DFT results

PBE0-D3(BJ)//ωB97X-D3(BJ) predicts that the gas-phase dissociation GaCl(OEt) → Ga(OEt) + Cl (remark: not checked against measurements) has a bond cleavage energy at 0 K of 2.24 eV.